Simulation summary

Within MACE-MPA-0 (machine-learned potential), Hf2CN (R-3m) (+1% (0001) biaxial strain) is found to have an average volume per atom of 12.3 Å3/atom.

Within revPBE, HgSnN2 (R3m) (under uniaxial strain of +1.2% in the [11-20] direction) is found to have an average volume per atom of 17.6 Å3/atom.